compound	symmetry	system	method	remark	energy relative to the Fm-3m structure [meV/atom]
cubic Sr2LuPO6	Fm-3m, No. 225	initial space group R-3	DFT-LDA	-	0.00
cubic Mg2AuAg intermetallic	Fm-3m, No. 225	initial space group I4/mmm	HSE06 hybrid DFT	doubtful: it includes the strain energy of another functional's geometry	2.51
hexagonal HfPd2Al intermetallic	P63/mmc, No. 194	-	HSE06 hybrid DFT	doubtful: it includes the strain energy of another functional's geometry	-7.85
tetragonal PtNiAl2 intermetallic	P4/mmm, No. 123	-	TPSS	doubtful: it includes the strain energy of another functional's geometry	22.02
tetragonal Y2ZnAl intermetallic	P4/mmm, No. 123	-	SCAN	doubtful: it includes the strain energy of another functional's geometry	-8.44
orthorhombic gold silicide (Au2Si)	Cmcm, No. 63	-	sX-LDA	doubtful: it includes the strain energy of another functional's geometry	0.93
MgNi2In	P63/mmc	-	MS-PBEl	-	33.82
Mg2Ge	P4/nmm	-	revTPSS	doubtful: it includes the strain energy of another functional's geometry	59.13
rhombohedral barium gold arsenide (Ba2AuAs)	R-3m, No. 166	-	r2SCAN meta-GGA	-	40.13
L12 Cu3Al	Pm-3m, No. 221	-	rSCAN	doubtful: it includes the strain energy of another functional's geometry	-8.00
orthorhombic hafnium germanide (HfGe)	Cmcm, No. 63	-	HSE12s	doubtful: it includes the strain energy of another functional's geometry	-23.50
hexagonal iridium germanide (IrGe2)	P6/mmm, No. 191	-	PET-OMat-S (machine-learned potential)	-	688.1
orthorhombic strontium gold antimonide (Sr2AuSb)	Amm2, No. 38	-	HSE06 hybrid DFT	doubtful: it includes the strain energy of another functional's geometry	37.07
tetragonal barium gold antimonide (Ba2AuSb)	P4/mmm, No. 123	-	rVV10	doubtful: it includes the strain energy of another functional's geometry	85.43
orthorhombic ZrGe (zirconium monogermanide)	Cmcm, No. 63	-	WC	doubtful: it includes the strain energy of another functional's geometry	-72.19
orthorhombic Li2O (lithia)	Pnma, No. 62	-	WC	doubtful: it includes the strain energy of another functional's geometry	78.48
rhombohedral strontium gold arsenide (Sr2AuAs)	R3m, No. 160	-	r2SCAN+D3(BJ)	-	111.4
tetragonal Ni2GaAl intermetallic	P4/mmm, No. 123	-	PET-OMat-S (machine-learned potential)	-	1.06
hexagonal Rb2O (dirubidium oxide)	P63/mmc, No. 194	-	HSE06 hybrid DFT	doubtful: it includes the strain energy of another functional's geometry	22.98